| Compound | Space group | Case | Theory | Remark | Bulk modulus K [GPa] |
|---|---|---|---|---|---|
| HfTaZr | #74 | - | PET-MAD-S 1.6 (machine-learned potential) | - | 99 |
| KNaCu2S2 | Pmma | Cm order with 57% unlike pairs | PET-OMat-S (machine-learned potential) | - | 46 |
| BaPbSr | #129 | on the lattice of BaCaPb | N12 | - | 28 |
| CsLuTe2 | #194 | - | PBEsol | - | 30 |
| Mg2Rh2Sn | #164 | - | r2SCAN | - | 106 |
| La3Ru2Ge3 | C2/m | on the lattice of La3Ru2Sn3 | PBEsol | - | 40 |
| HgGaSbS | R3m | - | PBEsol | - | 53 |
| AgBiS | #1 | - | PET-OMat-S (machine-learned potential) | - | 17 |
| TaPd | P4/nmm | - | r2SCAN | - | 221 |
| Al4As3Bi3In2 | #156 | on the lattice of In2Al4As3Sb3 | PBEsol | - | 62 |
| YScTl2Se4 | P2/m | - | HSE06 | - | 44 |
| CuMg2 | #225 | on the lattice of Mg2Ni | EAM (force field) | - | 40 |
| Ir7Pd2 | #189 | - | r2SCAN | - | 315 |
| AuNb | #123 | - | MACE-MPA-0 (machine-learned potential) | - | 202 |
| FeNi12Pd3 | #123 | - | EAM (force field) | - | 158 |
| Sr2Pd4ZnGe3 | P-4m2 | - | PBEsol | - | 95 |
| Al3N4Sb | #8 | - | PET-OMat-S (machine-learned potential) | - | 68 |
| PdPtRhZr | #47 | - | PET-OMat-S (machine-learned potential) | - | 195 |
| LiPbRhTi | #216 | - | rVV10 | - | 111 |
| AlCr | #221 | - | MACE-MPA-0 (machine-learned potential) | - | 118 |
| AlCr3N2 | #194 | on the lattice of Ti3AlN2 | SevenNet-l3i5 (machine-learned potential) | - | 148 |
| Cs3FO4Se | #140 | - | SevenNet-0 (machine-learned potential) | - | 20 |
| As2FeSc4Zr2 | #38 | - | SevenNet-0 (machine-learned potential) | doubtful: it relaxed to a cell whose proportions differ from the given one's by over 8% | 96 |
| CrCo5 | Cmmm | - | MACE-MPA-0 (machine-learned potential) | - | 202 |
| Ag7Co | #139 | - | r2SCAN | - | 108 |
| ordered Ga0.25Al0.75P0.75As0.25 | #160 | on the lattice of GaAl3P3Sb | r2SCAN | - | 64 |
| Tl2BiSbO8 | Immm | - | MACE-MPA-0 (machine-learned potential) | doubtful: the cell is unstable against strain in DFT | 100 |
| CaCl6Cr | #148 | - | r2SCAN | - | 27 |
| Rb2MnI4 | I4/mmm | - | MACE-MPA-0 (machine-learned potential) | not the ground state | 15 |
| Ru2CuAl6 | C2/c | - | PBEsol | - | 116 |
| Al4InN2P3 | #160 | - | SevenNet-0 (machine-learned potential) | - | 96 |
| Sc2InO | R-3m | - | r2SCAN | - | 107 |